We ran r2SCAN on the Be_{Si} defect in 4H-silicon carbide (on the hexagonal site of Si, net spin 2 μB at charge 0 and 1 μB at charge -1) (remark: the spin is unsure; such energies were too low in their lab check) and found that its vertical emission energy if radiative (electron capture at charge 0) is 2.19 eV and its vertical photoionization energy (hole release from charge 0) is 0.41 eV.

When interstitial C in monoclinic HfO2 (P21/c) (net spin 0 μB at charge 0 and 1 μB at charge -1, in a metastable form at charge -1) is calculated with HSE06 (remark: one charge is never the lowest (negative U); the host also self-traps holes; such energies were too low in their lab check), the vertical emission energy if radiative (hole capture at charge -1) is 2.50 eV.